Computed values

Co5Ni3Ge5Si3 in Pm was studied in SevenNet-0 (machine-learned potential), where its θ_D from the mean sound velocity equals 351.6 K.

Within MACE-MPA-0 (machine-learned potential), Zn4TeSeO2 in P-42m is found to have a θ_D from the mean sound velocity of 251.2 K.

zinc blende SiGe in F-43m was studied in PET-MAD-S 1.6 (machine-learned potential), where its θ_D from the mean sound velocity equals 414.7 K.

PbCsBrCl2 in P4/mmm was studied in MACE-MPA-0 (machine-learned potential), where its θ_D from the mean sound velocity equals 145.2 K.